Computed values

| compound | symmetry | functional | least plasma energy over polarisations [eV] | share of sunlight that a flat surface absorbs [%] | plasmonic quality −ε1/ε2 at 633 nm | reflectance at 633 nm [%] | transmittance of daylight through a film 10 nm thick [%] | contrast of the reflectance between polarisations at 633 nm [points] |
|---|---|---|---|---|---|---|---|---|
| ThCr2Si2-type BaPd2As2 | I4/mmm | r2SCAN meta-GGA | 4.32 | 48 | 0.25 | 55 | 42 | 18 |